{"formula": "Al2OsLa", "sg": "Cmcm", "xc": "r2SCAN", "ρ [g/cm3]": 7.66, "cohesive energy [eV per atom]": 5.31, "N(EF) [per eV per atom]": 0.609}